- Zr_Mo + H adatom pair in a suspended 2H-MoS$_2$ monolayer: HSE (remark: the same atoms are lower as another defect; such sites, shapes and spins missed their lab check) nearest-neighbour Zr–S distance in charge state 0 2.48 Å, Bader charge on Zr (q = 0) 1.90 e, nearest-neighbour H–S distance in charge state 0 1.35 Å, height of the H atom above the outermost atomic plane (q = 0) 1.27 Å, Bader charge on H (q = 0) 0.08 e, total spin magnetization for charge state -1 0.0 μB